Computed values

NiPt, (100) film, film thickness ~9 Å, {111}-oriented with respect to the parent cubic axes, Ru in place of the outermost Pt by DFT (PBE) => magnetization M 0.68 μB per atom
Mn₂P₂As₃Cl₃ (space group P31m), sheet, 1 ML by DFT (PBEsol) => magnetization M 0.80 μB per atom
CdMnSeTe (space group R3m), (11-20) surface, 4.4 Å film by DFT (PBE) (remark: not the ground state) => magnetization M 1.25 μB per atom
bcc elemental iron, (111) facet, 11.3-Å-thick slab by DFT (PBE) => magnetization M 2.23 μB per atom
rutile vanadium(IV) oxide, (100) facet, 6.9-Å-thick slab by DFT-LDA => magnetization M 0.32 μB per atom
LiVF₄ (space group I4₁/a) by DFT (PBEsol) => magnetization M 0.33 μB per atom
Hf₂VCN₂ (space group Imm2), (010) facet, 6.6-Å-thick slab by r2SCAN+rVV10 => magnetization M 0.11 μB per atom
iron palladium (FePd) (space group R3̄m), (112̄0) facet, 4.0-Å-thick slab by DFT (PBEsol) => magnetization M 1.71 μB per atom
HfTiV2O8 (space group C222) by DFT (PBE) => magnetization M 0.17 μB per atom
CoPd (space group P6̄m2), (112̄0) facet, 7.9-Å-thick slab by DFT (PBE) => magnetization M 1.13 μB per atom
NiClI (space group R3m), sheet, 2 layers by PBE+D3(BJ) => magnetization M 0.65 μB per atom
TiFeSb, (110) film, thickness ~8 Å, Mn replacing the outermost Ti atoms by DFT-LDA => magnetization M 0.39 μB per atom
ZrVSe₄ (space group Pc), (010) facet, 19.0-Å-thick slab by DFT (PBEsol) => magnetization M 0.17 μB per atom
FeWCoNi (space group Cmme) by DFT (PBEsol) => magnetization M 0.50 μB per atom
FeCo5 (space group P-6m2), (11-20) surface, 4.9 Å film by DFT (r2SCAN) => magnetization M 2.05 μB per atom
Fe₂Co, (010) film, film thickness ~8 Å, {110}-oriented with respect to the parent cubic axes, Ru in place of the outermost Fe by DFT (r2SCAN) => magnetization M 1.83 μB per atom